First-principles data

| Formula | Symmetry | Case | Method | S at carrier concentration 1e+18 cm⁻³ and T = 900 K [uV/K] | S at carrier concentration 1e+19 cm⁻³ and T = 900 K [uV/K] | S at carrier concentration 1e+20 cm⁻³ and T = 900 K [uV/K] | S at carrier concentration 1e+21 cm⁻³ and T = 900 K [uV/K] |
|---|---|---|---|---|---|---|---|
| SmNa3Br6 | R-3, no. 148 | electrons in the conduction band | HSE06 | -814 | -616 | -417 | -217 |